Formula  Space group  Functional  Result
NbCoNiRh  Pmmm, orthorhombic  DFT-r2SCAN  site-projected magnetic moment of Nb -0.26 Bohr magnetons; site-projected magnetic moment of Co 1.08 Bohr magnetons; site-projected magnetic moment of Ni 0.18 Bohr magnetons; site-projected magnetic moment of Rh 0.11 Bohr magnetons
LaCo2CmO6  Pmc2_1, orthorhombic  r2SCAN+U  site-projected magnetic moment of Co 0.10 Bohr magnetons